Formula, Space group, Functional, Result
tetragonal Zn3AuLa2Ge4, P-4m2, r2SCAN meta-GGA, resistivity times mean free path along worst axis 87.8 ×10⁻¹⁶ Ω m²
orthorhombic MnCs3O4, Imm2, r²SCAN+U, elastic constant (C11) 42.5 GPa; elastic constant (C12) 20.4 GPa; elastic constant (C13) 12.3 GPa; elastic constant (C22) 43.0 GPa; elastic constant (C23) 18.9 GPa; elastic constant (C33) 47.3 GPa
monoclinic IrSr3O6, P21/c, r2SCAN meta-GGA, mean Bader charge (Sr) 1.61 e; mean Bader charge (Ir) 2.30 e; mean Bader charge (O) -1.19 e
monoclinic Sr2TlSbO6, P21/c, r2SCAN meta-GGA, mean Bader charge (Tl) 1.64 e; mean Bader charge (Sr) 1.63 e; mean Bader charge (Sb) 3.02 e; mean Bader charge (O) -1.32 e
tetragonal InAu2BaGe, P4/nmm, r2SCAN meta-GGA, states at the Fermi level 0.44 per eV per atom
rhombohedral Ni2Y2Se, R-3m, r2SCAN meta-GGA, bulk modulus 92 GPa
cubic InCuScY, F-43m, r2SCAN meta-GGA, reflectance (450 nm) 40 %; reflectance (550 nm) 40 %; reflectance (633 nm) 48 %; reflectance (650 nm) 50 %
Li6Tl3In, P21/m, r2SCAN meta-GGA, nearest neighbours (Li–Tl) 2.84 Å; nearest neighbours (Li–In) 2.90 Å; nearest neighbours (Li–Li) 2.91 Å
rhombohedral Bi2Au9La, R-3m, r2SCAN meta-GGA, bulk modulus 112 GPa
orthorhombic ZrAgKSe3, Cmcm, r²SCAN+rVV10, "band centre from the valence band top (filled shells, Se 4p) -2.88 eV"
hexagonal ordered PtZn2Ga0.5Al0.5, P-6m2, r2SCAN meta-GGA, interband ε2 (3 eV) 19; interband ε2 (5 eV) 6.0
cubic Ir6Sr5O18, Im-3, r2SCAN meta-GGA, volume 13.8 Å³ per atom
monoclinic CrLiP2S6, C2/c, r²SCAN+rVV10, mean Bader basin volume (Li) 3.7 Å³; mean Bader basin volume (Cr) 9.8 Å³; mean Bader basin volume (P) 10.8 Å³; mean Bader basin volume (S) 28.2 Å³
tetragonal BaGdCuO5B, P4bm, HSE06 hybrid DFT, theoretical least direct gap 3.74 eV
monoclinic GaZn2Fe6, C2/m, r2SCAN meta-GGA, mean Bader basin volume (Fe) 12.2 Å³; mean Bader basin volume (Zn) 12.4 Å³; mean Bader basin volume (Ga) 13.5 Å³
tetragonal FeRb2IF6, I4/mmm, r²SCAN+U, mean Bader basin volume (Rb) 30.7 Å³; mean Bader basin volume (Fe) 7.2 Å³; mean Bader basin volume (I) 35.7 Å³; mean Bader basin volume (F) 17.1 Å³
tetragonal Cu2TlKF6, I422, r²SCAN+U, field gradient Vzz (Cu) -21.1 ×10²¹ V/m²; field gradient's asymmetry (Cu) 0.46; quadrupole coupling size (Cu) 112 MHz; highest NQR line (Cu) 58.0 MHz
orthorhombic Ru2ThB2, Fddd, r2SCAN meta-GGA, shear modulus 59.1 GPa; Young's modulus 162 GPa; Poisson ratio 0.37; density 10.2 g/cm³; hydrostatic bulk modulus 202 GPa; universal anisotropy index 0.85
monoclinic FeBAs2O6, C2/c, HSE06 hybrid DFT, theoretical least direct gap 3.22 eV
triclinic PuRbSiSe4, P-1, r²SCAN+rVV10, energy above hull 0.0 meV/atom; cohesive energy 4.22 eV/atom; density 5.49 g/cm³; formation energy with spin-orbit coupling -1.320 eV/atom
triclinic LiCrVP2O10H2, P1, r²SCAN+U shifted to the HSE06 gap, theoretical onset above band gap 0.04 eV; onset of direct absorption at 10 per μm 3.20 eV; direct absorption at 589 nm 0.00 per μm; efficiency of an ideal solar cell 0.5 μm thick by direct absorption 9.6 %
tetragonal SnAl2Mg5, I4/mcm, r2SCAN meta-GGA, unscreened plasma energy of free electrons 5.24 eV; least unscreened plasma energy over polarisations 4.99 eV; lowest plasmon 12.63 eV; plasmonic quality −ε1/ε2 at 633 nm 0.89; sunlight absorbed by an opaque piece 22 %; daylight through a 10 nm film 16 %
orthorhombic tantalum diselenide (TaSe2), Fmm2, r2SCAN meta-GGA, mean spins with what they induce (Ta) 1.24 μB
La4Y5, I4/mmm, r2SCAN meta-GGA, bulk modulus 30 GPa